Calculated properties

diamond cubic Si (Fd-3m), Zn on Si's site next to interstitial Cu, charge 0, spin 1/2, about Cs symmetry, nucleus: Zn with 4 Si at 2.27 to 2.55 Å and 1 Cu at 2.32 Å, part of the defect, 2.55 Å from the atom with the most spin
functional: DD-PBE0 on HSE06 geometries
atomic spin population (Voronoi partitioning): 0.084 electrons